Simulation summary

Q: What does r2SCAN0 give for CsNaSiF6 in F-43m?
A: The calculated bandgap is 10.62 eV.

Task: estimate the HSE06 hybrid DFT result for Li2AuCl3 in C222.
Answer: calculated bandgap 3.30 eV